Calculated properties

β-silicon nitride [P63/m, No. 176], C-for-Si substitution, net spin 1 μB at charge +1 and 0 μB at charge 0 by HISS (remark: such values missed their lab check) => vertical photoluminescence energy for electron capture at charge +1 3.86 eV, vertical excitation energy from the VBM to the defect level, initial charge state +1 2.76 eV
elemental silver [Fm-3m, No. 225], Ni on a lattice site by optB86b-vdW on r2SCAN geometries (remark: not checked against measurements) => dissolution energy of Ni, referenced to bulk Ni 0.71 eV